{"formula": "Ga segregated to the Σ3(110) twist grain boundary of bcc Mo", "case": "ground-state solute position, one solute per 0.84 nm² of boundary", "xc": "DFT (r2SCAN)", "nearest Mo neighbor distance of the Ga solute [angstrom]": 2.70, "atoms-in-molecules (AIM) charge of the Ga solute atom [e]": -0.26, "Voronoi atomic volume of segregated Ga [Å³]": 15.9}